Calculated properties

Compound	Symmetry	Method	Result
Ca2Mg2Se3S	#38	LDA	mh* (harmonic average over directions) 0.383 m_0; ω_max(Γ) of the simulation cell 355.4 cm⁻¹
Ba4SSe3	#47	PET-MAD-S 1.6 (machine-learned potential)	volume 35.7 Å³/atom